First-principles data

With DFT (r2SCAN), we obtain for MgBiAsO4 (space group Cm) an average ε∞ of 4.404 and a static refractive index n(0) averaged over directions of 2.099. Calculations on Zn3Cd2MgSe6 (space group P3m1, trigonal) (at the lattice parameters of MgCd2Zn3S6) with DFT (r2SCAN) yield an average ε∞ of 6.030 and a static refractive index n(0) averaged over directions of 2.455. With DFT (PBEsol), we obtain for AgMgCl3 (space group R-3, rhombohedral) (ε_biax = +1.5% in the (0001) plane) an average ε∞ of 3.621, a static refractive index n(0) averaged over directions of 1.903, a linear birefringence (e-ray index minus o-ray index) of -0.046 and a lowest zone-center optical phonon frequency (negative if imaginary) of 11.01 cm^-1. Calculations on zinc-blende BP with r²SCAN+D3(BJ)-ATM yield an average ε∞ of 8.737, a static refractive index n(0) averaged over directions of 2.956 and a linear birefringence (e-ray index minus o-ray index) of 0.000. Experimentally, it has an electronic permittivity of 8.6 (zincblende) and a refractive index of 3.34 (at 458 nm, 298 K, Brewster angle). Calculations on Al2Au2Se3Te (space group C2, monoclinic) (under an applied pressure of 6 GPa) with DFT (PBEsol) (remark: doubtful) yield an average ε∞ of 12.41 and a static refractive index n(0) averaged over directions of 3.522. Calculations on Li3H2At (space group I4/mmm, tetragonal) with DFT (PBEsol) yield an average ε∞ of 5.271, a static refractive index n(0) averaged over directions of 2.296 and a linear birefringence (e-ray index minus o-ray index) of 0.052. With DFT (r2SCAN), we obtain for Na2KH3 (space group Immm, orthorhombic) an average ε∞ of 2.722 and a static refractive index n(0) averaged over directions of 1.650. Calculations on Ga4ZnCaO8 (space group F-43m, cubic) with DFT (PBEsol) yield an average ε∞ of 4.138, a directionally averaged lattice thermal conductivity κL at 300 K of 7.277 W/m·K, an average lattice thermal conductivity of the isotopically pure crystal at 300 K of 7.314 W/m·K, a static refractive index n(0) averaged over directions of 2.034 and a linear birefringence (e-ray index minus o-ray index) of 0.000. Calculations on CuCs3FrBr3 (space group Amm2, orthorhombic) with DFT (r2SCAN) yield an average ε∞ of 2.877 and a static refractive index n(0) averaged over directions of 1.696. With DFT (PBEsol), we obtain for InBaSb (space group P3m1, trigonal) (remark: doubtful) an average ε∞ of 24.51 and a static refractive index n(0) averaged over directions of 4.951. With SG4, we obtain for Cs2SF4Cl2 (space group I4/m, tetragonal) an average ε∞ of 2.472, a static refractive index n(0) averaged over directions of 1.572 and a linear birefringence (e-ray index minus o-ray index) of 0.197. With r²SCAN+D3(BJ), we obtain for W2MoN6 (space group C222, orthorhombic) (remark: doubtful) an average ε∞ of 10.16 and a static refractive index n(0) averaged over directions of 3.188.